- TiBr4 adsorbed on Ir(111), with a quarter layer of O in fcc hollows (2×2), coverage 0.98 per nm², intact: vdW-DF2 (remark: at best metastable, as a reacted form is lower in r2SCAN+rVV10; a bond of the surface opens) min. d(Ti–O), adsorbate Ti to surface O 1.73 Å